When YHf3N4 [#194] is calculated with DFT-r2SCAN (remark: −2.84 eV and −0.34 eV on other faces), the nitrogen adsorption energy calculated with the r²SCAN functional is -1.21 eV. We ran DFT-r2SCAN on the (10-14) surface of Ni3Si4 [R-3m] and found that its nitrogen adsorption energy calculated with the r²SCAN functional is -0.49 eV. When gamma-Ni31Si12 is calculated with DFT-r2SCAN (remark: −0.55 eV on another face), the nitrogen adsorption energy calculated with the r²SCAN functional is -0.78 eV.